Calculated properties

SiO2(101) (α-cristobalite, 4.9 single silanols/nm²), reaction O-Zr(C5H5)(NMe2)2* + NH3 → O-Zr(NH2)(NMe2)2* + CpH (co-reactant's ligand exchange; following O-H* + ZrCp(NMe2)3 → O-Zr(C5H5)(NMe2)2* + HNMe2; the grafted Zr is bonded to one O of the surface), periodic cell with a 1.63 nm² cross section by transition-state theory on r2SCAN+rVV10 (remark: this method missed its lab check on barriers; a barrierless path may exist; a higher saddle may lie on the way; the products lie above the transition state) → log10 k for the surface reaction of the adsorbed reactant (k in s⁻¹, 300 °C) 0.3, log10 k for the surface reaction of the adsorbed reactant (k in s⁻¹, 400 °C) 2.2